Calculated properties

harmonic transition-state theory on rev-vdW-DF2 predicts that the reaction Ru(EtCp)2* → Ru(cyclo[C(CHCH3)CHCHCHCH])(EtCp)* + H* on Al-terminated RuAl(100) precovered with 1.9 CH3CH(CH2)CH3 per nm² (1.61 nm² cell) (remark: this method missed its lab check on clean surfaces' barriers; may be too fast, as any rise to the separated fragments isn't counted) has a log10 of the rate constant of the forward reaction in s⁻¹ at 200 °C of 0.8, a log10 of the rate constant of the forward reaction in s⁻¹ at 300 °C of 2.8 and a log10 of the rate constant of the forward reaction in s⁻¹ at 400 °C of 4.2.
ωB97M-V//ωB97X-D3(BJ) predicts that the gas-phase dissociation MoCl(NCMe)2⁻ → Mo(NCMe)2 + Cl⁻ (NCMe: acetonitrile) (remark: not checked against measurements; the ion may have a lower form) has an energy change on dissociation at 0 K of 2.47 eV.
rev-vdW-DF2 gives a lone zinc adatom on monolayer WS₂ (remark: the same calculation in r2SCAN+rVV10 missed its lab check on metal adatoms) an energy change on adsorbing an isolated atom on the surface (negative if bound) of -0.150 eV.
r2SCAN+rVV10 predicts that Ta dopant at the coincidence-site-lattice interface between Ru(0001) and two stacked graphene sheets (substituting on the most open Ru site, one solute atom per 0.82 nm², matched at 13:16 surface cells, rotated by 13.9°, graphene strained by -1% and -1%) (remark: not checked against measurements; an idealized interface, with no sites tried inside the graphene) has an E_seg vs. substitutional solute in bulk Ru (E_seg < 0: segregation favored) of -0.50 eV.
G0W0@ωB97X-D3(BJ)//ωB97X-D3(BJ) predicts that gaseous GaCl2(SMe) (name: dichloro(methanethiolato)gallium) (remark: not checked against measurements) has an ionization energy of occupied level 14, counted from the highest, degenerate levels grouped of 27.7 eV and an ionization energy of occupied level 15, counted from the highest, degenerate levels grouped of 27.7 eV.
DFT-r2SCAN gives the titanium interstitial in tetragonal zinc orthostannate [P4₁22, tetragonal] (remark: the spin is unsure; a lower state may be missing; the guest may have taken a host atom's site) a number of unpaired electrons per defect of charge +4 of 0.0.
HISS gives a silver-on-hafnium substitution in HZO [Pc, monoclinic] (net spin 1 μB at charge -2 and 0 μB at charge -3) (remark: this method missed its lab check) a (2-/3-) level relative to the valence band maximum of 3.34 eV and a (2-/3-) level's depth below the conduction band minimum of 3.16 eV.
DFT-r2SCAN gives a Ga atom (bonded to 4 O; 3.24 Å from the defect) at an O vacancy with one H 3.5 Å away (charge -1; as H on metal; the missing O was bonded to 1 In, 1 Ga and 1 Zn; the metals nearest to the vacant site are Zn at 1.7 Å, In at 1.9 Å, In at 2.4 Å, Zn at 3.3 Å and In at 3.4 Å) in amorphous oxide with a metal composition of In:Ga:Zn = 2:1:2 (remark: not checked against measurements; a learned potential made the glass; it may ionize in a larger cell; metals trap two of the electrons, and in HSE06 such forms are almost never as stable as charge +1; without the cell's charged background, about 0.2 eV higher per unit of positive charge; with the core hole its sign may differ) an initial-state contribution to the Ga 1s binding energy shift from the average over Ga atoms in the defect-free film of 0.43 eV and an initial-state Ga 1s core-level binding energy shift relative to the same atom in the defect-free structure of 0.12 eV.
harmonic transition-state theory on optB88-vdW//rev-vdW-DF2 predicts that the reaction Ru(PhEt)(chd)* → Ru(chd)* + PhEt* on Ru(0001) precovered with 3.8 NH per nm² (1.59 nm² cell, PhEt: ethylbenzene, chd: 1,3-cyclohexadiene) (remark: the same calculation in rev-vdW-DF2 missed its lab check on clean surfaces' barriers; may be too fast, as any rise to the separated fragments isn't counted) has a log10 of the rate constant of the forward reaction in s⁻¹ at 200 °C of 1.5, a log10 of the rate constant of the forward reaction in s⁻¹ at 300 °C of 3.4 and a log10 of the rate constant of the forward reaction in s⁻¹ at 400 °C of 4.8.
r2SCAN+rVV10 predicts that a Hf atom (in C12H27HfO3; bonded to 3 O, and to 2 O of the surface) of reacted Hf(OtBu)4 (split into C12H27HfO3 (on O) and C4H9O (on Mo)) on Mo(110), with half a layer of O in threefold hollows (2×1) (coverage 0.55 per nm²) (remark: other products may be lower) has a minimum bond distance r_min(Hf–O) of 1.91 Å, a maximum bond distance r_max(Hf–O) of 1.95 Å, a smallest r(Hf–O) to a substrate atom of 2.19 Å, a largest Hf(adsorbate)–O(surface) bond distance of 2.35 Å and a height h above the top non-H atom of the adsorbate-free slab of 1.9 Å.
ωB97X-D3(BJ) gives gaseous SeH(NEt2)⁻ (doublet, in loosely held pieces, anion of: (diethylamido)hydridoselenium) a Hirshfeld charge on Se of -0.76 e and a Hirshfeld spin density on Se of 0.02.
HSE06 on r2SCAN geometries gives an O atom (bonded to 1 In and 2 Ga; 3.90 Å from the defect) at interstitial H (charge -1; as a hydroxyl; nearest metals Zn at 2.3 Å, Ga at 2.5 Å, In at 2.7 Å, In at 3.0 Å and Ga at 3.1 Å) in amorphous oxide with a metal composition of In:Ga:Zn = 2:3:1 (remark: such values missed their lab check; a learned potential made the glass; it may ionize in a larger cell; metals trap two of the electrons, and in HSE06 such forms are almost never as stable as charge +1; includes a lasting rearrangement of the glass) a ¹⁷O quadrupole coupling C_Q (eQV_zz/h) of 2.95 MHz.
rev-vdW-DF2 predicts that the band of the Ru-C stretch of CH bonded to two C and Ru (mixed with the skeletal bend at C bonded to three C and Ru; skeletal bend at CH bonded to two C and Ru; 5 modes per cell) at the reacting site after the step Ru(EtCp)2 → C14H17Ru* + H* (Ru(EtCp)2 dissociates at a C-H bond of an ethyl's CH3) on Ir(111) with 0.25 ML of O in fcc hollows, (2×2) (1.0 nm² cell) (remark: not checked against measurements; the product may have lower forms) has an IR intensity per cell with the field normal to the surface of 9.4 km/mol.
G0W0@ωB97X-D3(BJ)//ωB97X-D3(BJ) predicts that gaseous Ga(MeCp)Me2 (name: dimethyl(methylcyclopentadienyl)gallium) (remark: not checked against measurements) has an ionization energy of occupied level 14, counted from the highest, degenerate levels grouped of 17.8 eV, an ionization energy of occupied level 15, counted from the highest, degenerate levels grouped of 21.1 eV, an ionization energy of occupied level 16, counted from the highest, degenerate levels grouped of 21.7 eV, an ionization energy of occupied level 17, counted from the highest, degenerate levels grouped of 22.1 eV, an ionization energy of occupied level 18, counted from the highest, degenerate levels grouped of 23.6 eV and an ionization energy of occupied level 19, counted from the highest, degenerate levels grouped of 25.3 eV.
PBEsol ΔSCF on r2SCAN+rVV10 geometries predicts that a Si atom (in H3OSi; bonded to 2 H and O, and to 2 O of the surface) of the adsorbed product of the step O-SiH2(NEt2)* + H2O → O-SiH2(OH)* + HNEt2 (earlier: SiH2(NEt2)2 binds at O-H and loses NEt2 as HNEt2) on hydroxyl-covered monoclinic HfO₂(1̄11) with OH densities of 2.3 nm⁻² (terminal) and 2.3 nm⁻² (bridging) (coverage 0.76 per nm²) (remark: not checked against measurements; the product may have lower forms) has a Si 2p3/2 XPS binding-energy shift referenced to Si bonded to 2 H and 2 N in gaseous H2Si[N(C2H5)2]2 of 0.43 eV.
DFT-HSE06 predicts that oxygen on the arsenic site near the Al₂O₃/In₀.₅Ga₀.₅As(001) interface (As-terminated In₀.₅Ga₀.₅As) (9.4 Å into the In0.5Ga0.5As from interface 2, the lower As-terminated (001) face of In0.5Ga0.5As against Al2O3, at a site bonded to 2 Ga + 2 In) (remark: one site in one model; one charge is only metastable; this method missed its lab check) has a defect level above the In₀.₅Ga₀.₅As VBM for a change of charge from 0 to +1 with atoms frozen in the initial-state geometry of 0.37 eV, an energy gained by relaxing the defect in charge state +1 from the geometry of charge state 0 of 0.50 eV and a mass-weighted distortion ΔQ (+1/0) of 5.2 amu^½ Å.
PBE0-D3(BJ)/SMD//B3LYP-D4 predicts that the aqueous cleavage of the Al-N bond of Al(OH)2(H2O)-NHAl(OH)2(H2O) (a cluster model of AlN) by NH2OH (by its O) (3 further explicit waters, etchant at 1 mol/L, a path on which the metal first binds the new group) (remark: this method missed its lab check; the metal has fewer neighbors than in many solids, so may react far more easily than its film; the metal may hold too few waters; ωB97M-V's barriers on metals are below measured ones; forms with a further bridge, which can be much lower, were left out) has a per-bond log10 TST rate (rate in s⁻¹) for 1 M etchant at T = 25 °C of 1.2.
harmonic transition-state theory on RPBE//rev-vdW-DF2 predicts that the reaction NiCp(NO)* → Ni(Cp)* + NO* on Ni-terminated δ-Ni2Si(100) (axes b < a < c) precovered with 5.7 CH3 per nm² (1.05 nm² cell) (remark: the layer rearranges into a higher form than its reference, and a lower one may exist; DFT didn't follow the whole path; may be too fast, as any rise to the separated fragments isn't counted; the reactant is unbound in this method, so this means little) has a log10 of the rate constant of the forward reaction in s⁻¹ at 200 °C of 7.9, a log10 of the rate constant of the forward reaction in s⁻¹ at 300 °C of 8.9 and a log10 of the rate constant of the forward reaction in s⁻¹ at 400 °C of 9.6.
r2SCAN+rVV10 gives GaN(10-10), with one NH2 on each top Ga and one H on each top N, after adsorbing 6.1 HCl per nm² (0.99 nm² cell) (remark: from a provisional projection) a mean ICOHP of the intact Ga–N back bonds before modification, for surface Ga bonded to 1 Cl of the added atoms of -5.46 eV and a final-state average ICOHP of the unbroken back bonds to N of surface Ga atoms having 1 added Cl neighbours of -5.55 eV.
HSE06 ΔSCF gives a Hf atom (bonded to 5 O at 1.98 to 2.05 Å; 2.9 Å from the defect's centre; 1.2 Å into the amorphous HfO2 from the interface) at an O vacancy with added 2 H (charge +4; 1.0 Å into the amorphous InGaZn4O7 from the interface) in a stack of amorphous HfO₂ on an amorphous InGaZn₄O₇ substrate (remark: atoms' shifts narrowly missed their lab check; one small model of the interface; includes a wider rearrangement of the stack; the passivant doesn't stay bonded at the defect; the frozen core made Hf's shifts 21% too large in test molecules) a ΔEB(Hf 4f) referenced to the average line position inside the a-HfO₂ layer without the defect of 0.23 eV.
rev-vdW-DF2//r2SCAN+rVV10 gives the reaction F(g) → F(surface) on initially bare Au(111), after adsorbing 27.5 F per nm² (0.87 nm² cell) (remark: r2SCAN+rVV10 missed its lab check; a rebuilt layer, which a real surface needn't reach) an average ΔE of reaction over the coverage range from zero to the present coverage of -2.69 eV.
r2SCAN on r2SCAN+rVV10 geometries predicts that one Kr atom in Sc₂O₃ in the amorphous state (at one cell's bottleneck, in a ring of 4 Sc and 4 O atoms, centred 1.62 Å from the nearest atom of the undisturbed glass, closest contact Kr to O 2.41 Å) (remark: not checked against measurements; a learned potential made the glass; bonds of the glass change; a lower path may be missing) has a bottleneck energy of the easiest permeation path through the glass, relative to the permeant in vacuum of 6.42 eV and a percolation barrier for diffusion through the glass, measured from the deepest site of 3.04 eV.
r2SCAN+rVV10 gives the reaction Y-O-H* + InMe3 → Y-O-InMe2* + CH4 (next cycle's ligand exchange; following O-H* + YCp3 → O-Y(C5H5)2* + CpH and then O-Y(C5H5)2* + H2O → O-Y(C5H5)(OH)* + CpH and then O-Y(C5H5)(OH)* + H2O → O-Y(OH)2* + CpH; the grafted Y is bonded to three O and one OH of the surface) on (101) surface of α-cristobalite SiO₂ with 4.9 Q³ silanols per nm² (1.63 nm² cell) (remark: a surface group had already gained or lost an atom, unlike in the equation; the reference surface relaxed to a lower form; the starting fragment isn't quite the equation's) a top of the slab's occupied states referenced to vacuum before the step of -6.71 eV, an E_LUMO of the slab vs. vacuum (before the step) of -1.50 eV and an out-of-plane dipole moment change per cell from the starting surface to the transition state (outward positive) of -0.30 e Å.
r2SCAN+rVV10//rev-vdW-DF2 gives the reaction CH2CCH2* → CH2CCH* + H* on Al-terminated NiAl(100) (remark: not checked against measurements) an energy change of the surface reaction, each species adsorbed on its own of -0.18 eV.
ωB97M-V/SMD//B3LYP-D4 predicts that aqueous-phase Si–C scission by HF in the Si(OH)₃-CH₂Si(OH)₃ cluster model of SiC or SiCO (3 further explicit waters, etchant at 1 mol/L, associative path) (remark: this method missed its lab check; the change with temperature is unreliable) has a Δ‡G at 80 °C (greatest increase from the reactants or any preceding local minimum) of 159.4 kJ mol⁻¹ and a per-bond log10 TST rate (rate in s⁻¹) for 1 M etchant at T = 80 °C of -10.7.
DFT-HSE06 predicts that interstitial H (charge 0; as H on metal; nearest metals Zn at 1.8 Å, Zn at 2.3 Å, In at 3.2 Å, Ga at 3.2 Å and In at 3.3 Å) in InGaZnO₄ in the amorphous state (remark: not checked against measurements; a learned potential made the glass; the structure isn't a minimum in HSE06) has an energy relative to the mean of the two neighbouring charge states, positive if this form is never stable, counting only the hydride at -1 of 1.97 eV.
PBEsol on rescaled r2SCAN geometries gives a single F atom inserted into amorphous Ta₅₀C₂₅N₂₅ (in one cell, at the most stable site, with nearby atoms Ta 2.24, Ta 2.25, Ta 2.27, Ta 2.52, N 2.57 Å away, without zero-point energy) (remark: not checked against measurements; the glass itself settled at a site, which makes this unsure; a most stable site has a host atom moved to another place, and a lower one may have been missed; a learned potential made the glass) an E_sol (most stable site, per atom, vs. F₂ gas) of -3.54 eV.
r2SCAN+rVV10 predicts that a surface O atom (bonded to In, and to Ti of the adsorbate; 0.7 Å above the adsorbate-free surface's top heavy atom) beside the adsorbed product of the step O-H* + Ti(NMe2)4 → O-Ti(NMe2)3* + HNMe2 on hydroxylated bixbyite In2O3(111), with 3.4 bridging OH per nm² (coverage 0.56 per nm²) (remark: the product may have lower forms) has a bond distance R(O–In) of 2.16 Å and an O–Ti(ads) bond length of 1.71 Å.
r2SCAN+rVV10//rev-vdW-DF2 predicts that the reaction MoO2Br2(g) + 1/2 H2(g) + NH3(g) → MoN(s) + Br2(g) + 2 H2O(g) (remark: this method missed its lab check, putting depositions too far uphill) has a reaction energy (electronic) of 1.33 eV, a Gibbs free energy of reaction at 200 °C and 1 bar partial pressure of each gas of 1.18 eV, a Gibbs free energy of reaction at 300 °C and 1 bar partial pressure of each gas of 1.14 eV and a Gibbs free energy of reaction at 400 °C and 1 bar partial pressure of each gas of 1.10 eV.
r2SCAN+rVV10//rev-vdW-DF2 gives the reaction CH₃OH* → CH₃O* + H* on Si-terminated ZrSi₂(021) (axes c < a < b) (remark: not checked against measurements) an energy change of the surface reaction, each species adsorbed on its own of -1.64 eV.
binary-encounter-Bethe (BEB) theory on G0W0 levels//ωB97X-D3(BJ) gives gaseous PCl2(OEt) (name: dichloro(ethoxy)phosphine) (remark: not checked against measurements) a total cross section for ionization by electron impact at 12 eV of 0.326 Å², a total cross section for ionization by electron impact at 15 eV of 2.12 Å², a total cross section for ionization by electron impact at 20 eV of 6.01 Å², a total cross section for ionization by electron impact at 30 eV of 11.7 Å², a total cross section for ionization by electron impact at 50 eV of 16.3 Å² and a total cross section for ionization by electron impact at 70 eV of 17.2 Å².
DFT-r2SCAN predicts that substitutional Zr on the Ta site in amorphous Ta₄N (mean over sites) (remark: not checked against measurements; a learned potential made the glass; only 1 site gave a value; sites were chosen for an easy hop of the host's atom) has a hopping barrier to a neighbouring vacant Ta site of 0.74 eV and a vacancy-hop activation energy relative to Ta self-diffusion (migration barrier difference minus binding energy) of -1.09 eV.